crystal	space group	case	theory	static relative permittivity supplied to AMSET	polar phonon effective energy ħω_eff [meV]
hexagonal YHPo	P6̄m2, hexagonal	temperature: 300, bands: hse06, carriers: holes, doping: 19	phonons at Γ and the response to a field (r2SCAN)	17.6	39
trigonal Co₂LiNaS₄	P3̄m1, trigonal	temperature: 300, bands: hse06, carriers: holes, doping: 19	phonons at Γ and the response to a field (r2SCAN)	13.4	37
demicheleite-(Cl) (BiSCl)	-	temperature: 300, bands: hse06, carriers: electrons, doping: 19	phonons at Γ and the response to a field (r2SCAN+D4)	37.9	22
tetragonal ZnMgTe₂	I4̄2d, tetragonal	temperature: 300, carriers: electrons, doping: 19	phonons at Γ and the response to a field (r2SCAN+rVV10)	8.7	29